Simulation summary

Be5Ti (P6/mmm) / LDA+SOC / density of states within about 0.2 eV of the Fermi level 0.330 states/eV per atom
C₂Cr₂Nb (R-3m, #166) / vdW-DF3-opt1 / density of states within about 0.2 eV of the Fermi level 0.912 states/eV per atom
LaS₃Zn₂ (P-3m1, #164) / LDA / density of states within about 0.2 eV of the Fermi level 0.305 states/eV per atom
Au₂In₃Ir (P4/mmm, #123), keeping the Mg₃IrAu₂ lattice / LDA / density of states within about 0.2 eV of the Fermi level 0.399 states/eV per atom
N₂V₃ (R-3c, #167), keeping the Nb₃N₂ lattice / PBEsol / density of states within about 0.2 eV of the Fermi level 0.955 states/eV per atom
CuHf₄Zn (P4/mmm, #123) / OFR2 / density of states within about 0.2 eV of the Fermi level 0.661 states/eV per atom
NSc₂ (I4₁/amd, #141) / r2SCAN / density of states within about 0.2 eV of the Fermi level 0.935 states/eV per atom / Drude plasma energy (mean over directions) 2.461 eV / Drude plasma energy (in the basal plane) 2.242 eV / Drude plasma energy (along c) 2.849 eV / resistivity times mean free path, ρλ (mean over directions) 18.55 10⁻¹⁶ Ω m² / resistivity times mean free path, ρλ (in the basal plane) 19.52 10⁻¹⁶ Ω m²
LaGa2Al2 (I4/mmm) / PBEsol / density of states within about 0.2 eV of the Fermi level 0.417 states/eV per atom / Drude plasma energy (mean over directions) 5.209 eV / Drude plasma energy (in the basal plane) 4.804 eV / Drude plasma energy (along c) 5.935 eV / resistivity times mean free path, ρλ (mean over directions) 12.90 10⁻¹⁶ Ω m² / resistivity times mean free path, ρλ (in the basal plane) 14.90 10⁻¹⁶ Ω m²
BiCu₃Se₄ (P-43m, #215) / PBEsol / density of states within about 0.2 eV of the Fermi level 0.614 states/eV per atom / shear modulus (Hill average) 14.61 GPa / Young's modulus (Hill average) 40.85 GPa / elastic constant C11 80.84 GPa / elastic constant C12 60.03 GPa / elastic constant C44 18.34 GPa
AsC₂Hf₄Te (P-6m2, #187) / r2SCAN+D3(BJ) / density of states within about 0.2 eV of the Fermi level 0.276 states/eV per atom
Co₂Lu₂Mn (Immm, #71) / PBEsol / density of states within about 0.2 eV of the Fermi level 0.990 states/eV per atom / spin polarisation near the Fermi level -7.18 % / shear modulus (Hill average) 41.38 GPa / Young's modulus (Hill average) 110.3 GPa / largest spin moment on one atom 2.101 μB / Poisson's ratio (Hill average) 0.333
CoTi₃ (P6₃/mmc, #194), keeping the Ti₃Ga lattice / TM / density of states within about 0.2 eV of the Fermi level 1.778 states/eV per atom
N₃TaZr₂ (Immm, #71) / AM05 / density of states within about 0.2 eV of the Fermi level 0.360 states/eV per atom
AuCdNi₂ (P4/mmm, #123), uniaxially strained by -1% along [100] / WC / density of states within about 0.2 eV of the Fermi level 1.072 states/eV per atom / mean Fermi velocity 2.712 10⁵ m/s
MoNb₄Ta (P-3m1, #164) / PBEsol / density of states within about 0.2 eV of the Fermi level 1.241 states/eV per atom / shear modulus (Hill average) 40.11 GPa / Young's modulus (Hill average) 112.8 GPa / elastic constant C11 249.2 GPa / elastic constant C12 168.4 GPa / elastic constant C13 180.1 GPa
SnGe (F-43m), -2.25% biaxial strain in the (110) plane, other dimensions held / LDA / density of states within about 0.2 eV of the Fermi level 0.031 states/eV per atom / energy relative to the unstrained cell 12.91 meV/atom / mean in-plane stress, positive in tension -3.466 GPa
TiPtAu (P4/nmm) / LDA / density of states within about 0.2 eV of the Fermi level 0.428 states/eV per atom
AlAs₂In₂N (P3m1, #156), keeping the In₂AlNSb₂ lattice / PBEsol / density of states within about 0.2 eV of the Fermi level 0.150 states/eV per atom
Ti2SiSb3 (P-4m2) / r2SCAN-L / density of states within about 0.2 eV of the Fermi level 0.379 states/eV per atom
CuMoV₂ (P4/mmm, #123) / r2SCAN+SOC / density of states within about 0.2 eV of the Fermi level 0.996 states/eV per atom / mean Fermi velocity 2.762 10⁵ m/s
NbNiPt (C2/c), +3% biaxial strain in the (001) plane / r2SCAN+SOC / density of states within about 0.2 eV of the Fermi level 0.689 states/eV per atom
GePt₄Si₃ (Pm, #6), uniaxially strained by -2% along [001] / r2SCAN+rVV10 / density of states within about 0.2 eV of the Fermi level 0.218 states/eV per atom / energy relative to the unstrained cell 3.718 meV/atom / uniaxial stress, positive in tension -3.916 GPa
S₅SeSn₃ (P3m1, #156) / rVV10 (remark: doubtful: it relaxed to a cell whose proportions differ from the given one's by over 8%) / density of states within about 0.2 eV of the Fermi level 0.256 states/eV per atom
Zr2Al (I4/mcm) / WC / density of states within about 0.2 eV of the Fermi level 1.185 states/eV per atom